First-principles data

At the HSE06 level, BaFeN3 (space group Cmcm) shows a calculated VBM–CBM gap of 1.66 eV.